First-principles data

Formula & Symmetry & Case & Functional & Remark & ΔEB(O 1s) w.r.t. perfect bulk (initial-state approx., 1 atom, 3.0 Å from defect center) [eV] & Oxygen 1s initial-state core-level shift (CLS) in binding energy with respect to the pristine crystal, for the one atom with the lower value among 2 inequivalent types 3.1 Å from the center of the defect [eV] & Initial-state chemical shift of the oxygen 1s binding energy, referenced to the perfect lattice, for the atom with the higher value of 2 distinct kinds lying 3.1 Å from the centre of the defect [eV] & ΔEB(O 1s) w.r.t. perfect bulk (initial-state approx., 1 atom, 3.2 Å from defect center) [eV] & ΔEB(O 1s) w.r.t. perfect bulk (initial-state approx., 1 atom, 3.8 Å from defect center) [eV] & ΔEB(O 1s) w.r.t. perfect bulk (initial-state approx., 1 atom, 3.9 Å from defect center) [eV] \\
\hline
monoclinic HfO2 & P21/c & Mg on Hf's site next to Y on Hf's site, charge -1 & r2SCAN & such values missed their lab check & -0.57 & -0.60 & -0.39 & -0.29 & -0.42 & -0.30 \\